At the LAK on r2SCAN geometries level, a Ga atom (bonded to 4 O at 1.86 to 1.90 Å) in non-crystalline Ga$_2$O$_3$ (quenched structure 1, no defects) (remark: such values missed their lab check; a learned potential made the glass) shows a ⁷¹Ga quadrupole coupling constant (C_Q) of 14.4 MHz.